Computed values

Within binary-encounter-Bethe (BEB) theory on G0W0 levels//ωB97X-D3(BJ), gaseous AsMe (name: methylarsenic) (remark: not checked against measurements) is found to have an E(σ_max) for electron-impact ionization of 59 eV.

gaseous AlMe2Cl (name: chlorodimethylaluminium (DMAC)) was studied in binary-encounter-Bethe (BEB) theory on G0W0 levels//ωB97X-D3(BJ) (remark: not checked against measurements), where its E(σ_max) for electron-impact ionization equals 66 eV.

Within binary-encounter-Bethe (BEB) theory on G0W0 levels//ωB97X-D3(BJ), gaseous SbF2 (name: antimony difluoride) (remark: not checked against measurements) is found to have an E(σ_max) for electron-impact ionization of 88 eV.

gaseous PH2(SH) (name: (sulfanyl)phosphine) was studied in binary-encounter-Bethe (BEB) theory on G0W0 levels//ωB97X-D3(BJ) (remark: not checked against measurements), where its E(σ_max) for electron-impact ionization equals 60 eV.

gaseous MgCp(NEt2) (name: (cyclopentadienyl)(diethylamido)magnesium) was studied in binary-encounter-Bethe (BEB) theory on Hartree-Fock orbitals with an ωB97M-V threshold (remark: not checked against measurements), where its E(σ_max) for electron-impact ionization equals 72 eV.

Within binary-encounter-Bethe (BEB) theory on G0W0 levels//ωB97X-D3(BJ), gaseous SiClBr3 (name: tribromochlorosilane) (remark: not checked against measurements) is found to have an E(σ_max) for electron-impact ionization of 63 eV.

Within binary-encounter-Bethe (BEB) theory on G0W0 levels//ωB97X-D3(BJ), gaseous N2 (name: nitrogen) (remark: not checked against measurements) is found to have an E(σ_max) for electron-impact ionization of 98 eV.

gaseous BOI (name: iodooxoboron) was studied in binary-encounter-Bethe (BEB) theory on G0W0 levels//ωB97X-D3(BJ) (remark: not checked against measurements), where its E(σ_max) for electron-impact ionization equals 70 eV.